First-principles data

When the point defect Vac(O) in Mg6SnO8 (space group No. 225) (site 24e at 0.24 0 0) is calculated with HSE (remark: further charges may be stable; The perfect crystal gains by a distortion that a defect or a carrier set off in another calculation, so it is probably unstable at 0 K, and these numbers are for the undistorted form), the double donor level (2+/+) above E_v is 2.24 eV, the double donor level (2+/+) below E_c is 3.34 eV, the donor level (+/0) above E_v is 2.79 eV and the donor level (+/0) below E_c is 2.78 eV.

We ran HSE on C(O)–Li(i) in beta-Ga2O3 and found that its transition level (+/−) above E_v is 3.32 eV and its transition level (+/−) below E_c is 0.86 eV.

When the point defect P(Si) in La3CuSiSe7 (space group No. 173) is calculated with r2SCAN+rVV10 with HSE06 band edges (remark: further charges may be stable), the transition level (+/−) above E_v is 1.51 eV and the transition level (+/−) below E_c is 0.77 eV.

We ran r2SCAN with HSE06 band edges on the point defect Vac(Zn) in BeZnGe2As4 (space group No. 82) and found that its acceptor level (0/−) above E_v is 0.03 eV, its acceptor level (0/−) below E_c is 1.28 eV, its double acceptor level (−/2−) above E_v is 0.10 eV and its double acceptor level (−/2−) below E_c is 1.20 eV.